{"compound": "the seventh intermediate in the aqueous cleavage of the Si-N bond of Si(NH2)2F-NHSiH3 (a cluster model of silicon nitride) by water (helped by H2PO4⁻)", "system": "3 further explicit waters, etchant at 1 mol/L, associative path; at this point: adduct", "method": "B3LYP-D4/C-PCM", "length of the Si–N bond to the leaving group [angstrom]": 1.953}
{"compound": "W/o-Hf0.5Zr0.5O2/W stack in short circuit ((001)-oriented Pca2_1 film, (110)-oriented metal)", "system": "8 cation planes thick, ordered alloy, bcc W strained to fit the film, abrupt single-domain model, polarization counted from cubic fluorite, with 1/2 O added and 1/2 H added for each outermost cation at its top interface, polarized toward the top interface, at the interface that the polarization points toward", "method": "r2SCAN+rVV10", "remark": "not checked against measurements", "d(outermost film cations–first electrode plane) [angstrom]": 2.77, "electrode rumpling (first atomic layer) [angstrom]": 0.37, "Bader charge per unit area of the electrode half nearer the interface [e/nm²]": 4.78, "⟨q_Bader⟩ of the film's outermost H atoms [e]": -0.49, "⟨q_Bader⟩ of the film's outermost O atoms [e]": -1.25, "furthest extent of the film's hydrogen beyond its last cation layer towards the electrode [angstrom]": 2.00}
{"compound": "reaction of NH3 with Ge(SiH3)(OH)2–SiH3 (model compound for SiGe) that cleaves the Ge–Si linkage in aqueous solution", "system": "3 further explicit waters, etchant at 1 mol/L, direct path with no adduct", "method": "r2SCAN-D4/SMD//B3LYP-D4", "remark": "this method missed its lab check; the change with temperature is unreliable; ωB97M-V's barriers for Ge and SiGe are far above those from measured etch rates", "base-10 logarithm of the per-bond Eyring rate in s⁻¹ at 80 °C and an etchant concentration of 1 mol L⁻¹": -9.0}
{"compound": "transition state for diffusion of O into the ferromagnetic Co(0001) surface", "system": "2.1 O atoms/nm², between its most stable site on the surface and that up to 2.15 Å deep", "method": "rev-vdW-DF2", "largest shift in a host atom's position [angstrom]": 0.33, "E_strain(host) [eV]": 1.36}
{"compound": "InCl2(H2O)–PH2 + H2O (aqueous In–P cleavage, InP cluster model)", "system": "3 further explicit waters, in pure water, hydrolysis", "method": "LC-ωPBE-D3(BJ)/SMD//B3LYP-D4", "remark": "this method missed its lab check; the metal has fewer neighbors than in many solids, so may react far more easily than its film; the metal may hold too few waters; ωB97M-V's barriers on metals are below measured ones", "ΔG‡ at 25 °C (maximum rise in G from the reactants or any prior minimum) [kJ/mol]": 65.6, "common logarithm of the transition-state theory (TST) rate per bond per second in pure water at 25 °C": 1.3}
{"compound": "gaseous SeO2(OH)2", "system": "name: dihydroxodioxoselenium", "method": "B2GP-PLYP-D3(BJ)//ωB97X-D3(BJ)", "remark": "not checked against measurements", "IE_v [eV]": 12.22, "adiabatic ionization energy [eV]": 11.38, "VEA [eV]": 0.12, "electron affinity E(optimized neutral) − E(optimized anion) [eV]": 1.76, "vertical detachment energy (VDE) of the anion [eV]": 3.65}
{"compound": "ZrO2", "space_group": "Pca21", "system": "Ga on Zr's site", "method": "DD-RSH-CAM", "remark": "this charge state isn't settled", "shortest Ga–O separation, defect charge +1 [angstrom]": 1.86, "off-center displacement of Ga (charge state +1) [angstrom]": 0.42, "shortest Ga–O separation, defect charge -1 [angstrom]": 1.95, "off-center displacement of Ga (charge state -1) [angstrom]": 0.19, "shortest Ga–O separation, defect charge -3 [angstrom]": 2.14, "off-center displacement of Ga (charge state -3) [angstrom]": 0.17}
{"compound": "zircon-type HfSiO4", "system": "interstitial hydrogen atom, in the lowest form on its migration path", "method": "DFT-r2SCAN", "remark": "not checked against measurements", "relaxation volume at charge +1, Fermi level at the top of the valence band [Å³]": 1.8, "V_rel (q = +1, E_F = CBM) [Å³]": 5.8}
{"compound": "Cl on O's site in amorphous InGaZnO4 of low density (5.53 g/cm³)", "system": "at an O site originally bonded to Ga at 1.86 Å, Zn at 1.96 Å, In at 2.11 Å, Fermi level at the conduction band minimum, against ½Cl2 and ½O2", "method": "DFT-HSE06", "remark": "a learned potential made the glass; not checked against measurements; one site in one model", "formation energy in charge state +1 [eV]": 1.30, "formation energy in charge state -1 [eV]": 1.79}
{"compound": "the gas-phase dissociation GaH2Br → GaHBr + H", "method": "r2SCAN-D4//ωB97X-D3(BJ)", "remark": "not checked against measurements", "bond dissociation energy at 0 K [eV]": 3.16}
{"compound": "GaAs", "system": "palladium atom occupying a gallium lattice site, charge -1, no free-carrier scattering, 1e20 defects/cm³", "method": "HSE06 (partly with r2SCAN force constants) + T-matrix and Boltzmann transport", "remark": "the same calculation in r2SCAN missed its lab check on dopants that give free carriers; the defect's scattering is probably a little low; rough, as its electronic state depends on the k-points; rough, as an atom is too loosely held to be harmonic; the force constants are rough", "κ_L (300 K, defect IFC perturbation only) [W/mK]": 20.2}
{"compound": "initially clean wurtzite ZnO(10-10) surface after adsorption of 0.7 HCl molecules per nm²", "system": "1.34 nm² cell", "method": "r2SCAN+rVV10", "avg. Bader partial charge prior to modification, surface O binding 1 added H [e]": -1.24, "mean net atomic charge (Bader) after modification, surface O with 1 added H neighbours [e]": -1.25, "average initial length of the O–Zn back bonds left unbroken by the modification, for surface O atoms that bond to 1 added H [angstrom]": 1.884, "d_bb(O–Zn), mean over intact back bonds, after modification, surface O bonded to 1 added H [angstrom]": 2.043}
{"compound": "polar Pca2₁ HfO2 with cation-site fractions of 3.12% In and 3.12% Ta", "system": "stress-free, one quasi-random Hf30InTaO64 cell, uniform polarization reversal with oxygen crossing the cation planes, through Pbcm", "method": "HSE06 on r2SCAN+rVV10 geometries", "remark": "not checked against measurements", "ferroelectric switching energy barrier [meV per formula unit]": 196.8}
{"compound": "hydroxylated (1-102) surface of α-Al2O3 with OH coverages of 4.1 nm⁻² (terminal) and 4.1 nm⁻² (bridging)", "system": "surface Al atom (bonded to 5 O; 1.8 Å below the surface's top heavy atom; one of 5 alike)", "method": "r2SCAN+rVV10", "min. Al-O bond distance [angstrom]": 1.77, "maximum Al–O bond length [angstrom]": 1.93}
{"compound": "LaPd", "space_group": "Cmcm", "system": "(001) top surface, current in that plane and perpendicular to [100], single crystal with fully diffuse surfaces", "method": "r2SCAN + a Boltzmann size-effect model", "remark": "not checked against measurements; its bulk resistivity comes from a calculation that missed its lab check", "ρ_film (5 nm, 295 K) [μΩ-cm]": 54.0, "ρ_film (10 nm, 295 K) [μΩ-cm]": 41.8, "ρ_film (20 nm, 295 K) [μΩ-cm]": 35.7}
{"compound": "Si(110) surface with each outermost Si atom capped by one H atom", "system": "C atom (in C3H9Si; bonded to 3 H and Si; one of 3 alike) of the adsorbed product of the step Si-H* + SiMe3(NMe2) → Si-SiMe3* + HNMe2, coverage 0.80 per nm²", "method": "HSE06 ΔSCF on r2SCAN+rVV10 geometries", "remark": "its lab check passed, but had no case like this; the product may have lower forms", "C 1s XPS binding energy referred to the vacuum level of the surface before adsorption and calibrated to a single measured peak [eV]": 288.70}
{"compound": "interstitial O at the Σ5 (310)[001] symmetric tilt grain boundary in θ-CuAl2", "system": "one solute atom per 0.91 nm²", "method": "DFT-PBEsol", "remark": "not checked against measurements", "free-surface minus interface segregation energy per solute atom (Rice-Wang, negative = embrittling), with the solute at its as-cleaved surface site [eV]": -0.05}
{"compound": "gas-phase dissociation B(OiPr)3⁺ (rearranged) → B(OiPr)2⁺ + OiPr", "method": "ωB97M-V//ωB97X-D3(BJ)", "remark": "not checked against measurements", "dissociation energy D_0 [eV]": 2.47}
{"compound": "gas-phase dissociation Hf(EtCp)⁺ → Hf + EtCp⁺", "method": "ωB97M-V//ωB97X-D3(BJ)", "remark": "not checked against measurements; a ground state's spin is unsure; spin-contaminated; an atom's spin-orbit lowering may be too small", "dissociation energy D_0 [eV]": 6.25}
{"compound": "beta-Ga2O3", "space_group": "C2/m", "system": "C on O's site next to Si on Ga's site, in its lowest form at each charge", "method": "DFT-HSE06", "remark": "the pair may not be bound; not checked against measurements", "formation energy relative to the unstrained crystal at -1.5% hydrostatic volume strain, charge +1, Fermi energy at the valence band edge [meV]": 3, "formation energy relative to the unstrained crystal at +1.5% hydrostatic volume strain, charge +1, Fermi energy at the valence band edge [meV]": -5, "change in defect formation energy at -2% biaxial strain in the (001) plane for charge state +1, with the Fermi level at the VBM [meV]": 374, "change in defect formation energy at +2% biaxial strain in the (001) plane for charge state +1, with the Fermi level at the VBM [meV]": -250, "strain-induced shift in formation energy for charge state q = +1 with E_F at the valence band maximum, uniaxial stress along [100], ε = -1% [meV]": 87, "strain-induced shift in formation energy for charge state q = +1 with E_F at the valence band maximum, uniaxial stress along [100], ε = +1% [meV]": -81}
{"compound": "CHCH2CCCH adsorbed on Rh(211)", "method": "rev-vdW-DF2", "shortest C-Rh distance (adsorbate C, surface Rh) [angstrom]": 2.00, "maximum C–H bond distance in the adsorbate [angstrom]": 1.11, "length of the longest C-C bond within the adsorbed species [angstrom]": 1.52}
{"compound": "Ru thermal ALD on Ru(0001) with Ru(acac)2(CO)2 as precursor and NH3 as co-reactant", "system": "doses: 10 Pa for 2 s then 100 Pa for 10 s, with 5 s purges, acac: acetylacetonate", "method": "a mean-field microkinetic model on rev-vdW-DF2 (worse than guessing on published processes)", "remark": "this model missed its lab check; the model has no sink for the precursor's carbon, so any that stays limits growth; self-limited growth", "net Ru atom uptake per ALD cycle at 400 °C [atoms/nm²]": 2.1}
{"compound": "InP", "space_group": "F-43m", "system": "C solute atom at an In lattice site, coherent TB on (111),, a rotation twin, charge +1, relative to its site in the bulk on the polar fault's lower-energy side", "method": "HSE06 on r2SCAN geometries (VASP)", "remark": "not checked against measurements; uncertain by about 0.005 eV from the potential step across the fault", "relative energy of the site in a hexagonally stacked layer 1.3 Å from the fault centre towards the anion-terminated face [eV]": 0.043, "site energy at 2.1 Å from the fault center toward the cation face (cubic stacking) [eV]": -0.035}
{"compound": "gas-phase reaction AlH2(Me-amd) → AlH + HMe-amd", "system": "HMe-amd: N,N'-dimethylacetamidine, Me-amd: N,N'-dimethylacetamidinate", "method": "optB88-vdW//PBE0-D3(BJ)", "remark": "not checked against measurements", "enthalpy of reaction at 298 K [kJ/mol]": 302.0}
{"compound": "a-SiO2 with an OH site density of 4.1 sites/nm²", "system": "reaction O-H* + MoCl5 → O-MoCl4* + HCl at a full inhibitor layer of methanesulfonic acid (bound by MeSO3H + OH* → CH3SO3* + H2O; 3.4 per nm²), less one molecule per cell,, 1.45 nm² cell", "method": "r2SCAN+rVV10", "remark": "not checked against measurements; one patch of a glass that a learned potential made; the separated products may be too high; the slab has a lower form", "ΔE_rxn (separated reactants → separated products) [eV]": 0.34}
{"compound": "gas-phase dissociation Ir(iPr-amd)⁻ (rearranged) → Ir + iPr-amd⁻", "system": "iPr-amd: N,N'-diisopropylacetamidinato", "method": "ωB97M-V//ωB97X-D3(BJ)", "remark": "not checked against measurements; includes a large, rough spin-orbit shift; a ground state's spin is unsure", "dissociation energy D_0 [eV]": 1.96}
{"compound": "In-Ga-Zn oxide (amorphous, 4:1:1 metal atomic ratio)", "system": "O atom (bonded to 1 In and 2 Ga at 1.84 to 2.22 Å), defect-free, quenched sample 2", "method": "r2SCAN with semicore states", "remark": "such values missed their lab check; a learned potential made the glass", "¹⁷O QCC (C_Q) [MHz]": 4.18}
{"compound": "gaseous HfF3", "method": "PBE0-D3(BJ)", "dipole moment μ [D]": 0.00, "HOMO energy, E_HOMO [eV]": -6.08, "calculated ΔE_HOMO-LUMO [eV]": 3.48, "zero-point energy (ZPE) [kJ/mol]": 14.0, "S°_298 [J/(mol K)]": 318, "harmonic vibrational frequency of the most intense IR band [cm^-1]": 656}
{"compound": "H2S adsorbed on bare diamond(100), with symmetric dimers (2×1)", "system": "coverage 0.99 per nm², reacted: split into SH (on C) and H (on C), 1 S-H bond opened", "method": "RPBE-D3//r2SCAN+rVV10", "remark": "the same calculation in r2SCAN+rVV10 missed its lab check; other products may be lower", "ΔE_ads, reactive, from the gas phase (exothermic < 0) [eV]": -2.57}
{"compound": "perovskite SrHfO3 with 1 Mg for Sr in 8 formula units", "system": "stress-free, space group Pm, pseudocubic axes a ≤ b ≤ c", "method": "PBEsol on r2SCAN+rVV10 geometries", "remark": "not checked against measurements", "average BEC of Hf along a [e]": 5.73, "average Born dynamical charge of Hf along b [e]": 5.58, "average Born effective charge of Hf along the c axis [e]": 5.63, "average BEC of O along a [e]": -2.73, "average Born dynamical charge of O along b [e]": -2.67, "average Born effective charge of O along the c axis [e]": -2.69}
{"compound": "atomic F adsorbed on TiN(111), with a full layer of O in the places of the next N", "system": "coverage 1.08 per nm²", "method": "r2SCAN+rVV10", "remark": "not checked against measurements; an idealized termination; a bond of the surface opens", "energy of adsorption, negative when adsorption is favorable [eV]": -5.09, "adsorption energy referenced to half a gas-phase F2 molecule [eV]": -4.23}
{"compound": "clean Mo(110)", "system": "MoO2Cl2 adsorbed on a full inhibitor layer of benzotriazole (bound by benzotriazole → C6H5N3*; 2.0 per nm²), 1.54 nm² cell", "method": "transition-state theory on r2SCAN+rVV10", "remark": "not checked against measurements; with estimated vibrations", "Arrhenius E_a for molecular desorption at 400 °C [eV]": 3.10, "log10(ν_des / s⁻¹) for desorption of the intact molecule at 400 °C": 18.2, "lg(k_des/s⁻¹), molecular desorption, T = 250 °C": -11.7, "lg(k_des/s⁻¹), molecular desorption, T = 400 °C": -5.0, "lg(k_des/s⁻¹), molecular desorption, T = 550 °C": -0.8}